[PBEsol ΔSCF on r²SCAN+rVV10 geometries] clean Co(0001) surface, surface Co atom (bonded to 9 Co, and to C and O of the adsorbate; 0.1 Å above the adsorbate-free surface's top heavy atom) beside the adsorbed product of the step OMe* → H2C=O* + H* (earlier: OMe is adsorbed alone), coverage 1.19 per nm² (remark: the product may have lower forms; about the mean of a spin-split line): core-level Co 2p3/2 binding-energy shift (relative to the substrate's own line) = -0.03 eV